SnPb3Se4 (Pm-3m) | PBE+rVV10L | volume 28.8 Å³/atom
AlBNAs (R3m) | r²SCAN+D3(BJ) | mean electron effective mass 0.35 m_e
Lu2AgTl (Fm-3m), at 3 GPa | r²SCAN | volume 23.0 Å³/atom
CaCuOTe (Cmcm) | PBE | density of states within about 0.2 eV of the Fermi level 0.240 states/eV per atom
PbPtF6 (R-3m) | PBE0@PBE | computed smallest direct gap 5.007 eV
In5AlP6 (P-4m2) | MACE-MPA-0 (machine-learned potential) | lowest optical phonon at the zone centre (negative if imaginary) 50.40 cm⁻¹
HfReS2Se2 (P3m1) | MACE-MPA-0 (machine-learned potential) (remark: doubtful: it includes the strain energy of another functional's geometry) | formation energy -0.71 eV/atom
SnTe, two-dimensional structure, εyy = +1.5%, other strain components zero, y in-plane and ⊥ shortest lattice vector | HSE06@PBE (remark: doubtful: the k-points may have missed a band edge, or a crossing of bands) | ionization energy 4.10 eV
CdPbO2, sheet, -1% biaxial strain in its plane | rev-vdW-DF2 | computed band gap 1.33 eV
MoFeCuIn (P4mm) | PBEsol | net magnetic moment 0.53 μB/atom
ZnSnO2 (I4mm) | PBE+D3(BJ) | formation energy -1.24 eV/atom
Na2GeS3 (Cmc21) | MACE-MPA-0+D3(BJ) (machine-learned potential) | bulk modulus 33 GPa
Sn2SSe, sheet, on the lattice of Ge2SSe | PBE | ionization energy 4.17 eV
GdNaInHg (P4/nmm) | PET-OMat-S (machine-learned potential) | elastic constant C44 27.01 GPa | Poisson's ratio (Hill average) 0.290 | longitudinal speed of sound in a polycrystal 2.829 km/s | transverse speed of sound in a polycrystal 1.538 km/s | elastic Debye temperature 171.9 K
AlBN2 (P3m1) | SCAN | volume 8.2 Å³/atom
ordered InP0.5Sb0.5 (P3m1), ordered P3m1 structure with 25% unlike-atom pairs | HSE03 | computed band gap 0.00 eV